Q: What does r²SCAN+rVV10 on rescaled r²SCAN geometries give for O trapped at a vacancy of N in Nb4N3 (I4/mmm) (the lowest of the inequivalent N sites) (remark: not checked against measurements; the lowest interstitial has a host atom off its site, which may take a high barrier to reach; in the undisturbed crystal it would dissolve less, bind to vacancies more strongly and perhaps move faster)?
A: The log10 of the vacancies per host atom needed to trap half of the O (100 °C) is -15.4, the log10 of the vacancies per host atom needed to trap half of the O (400 °C) is -8.5 and the log10 of the vacancies per host atom needed to trap half of the O (800 °C) is -5.3.